DFT results

Li3GaN2 (lithium gallium nitride) (Ia-3), biaxially strained by -3% in the (110) plane, cell otherwise fixed
functional: r2SCAN+D3(BJ)
mean electron effective mass: 0.38 electron masses

Y2TaNbO8 (yttrium tantalum niobium oxide) (P2)
functional: GGA-PBEsol
mean electron effective mass: 2.60 electron masses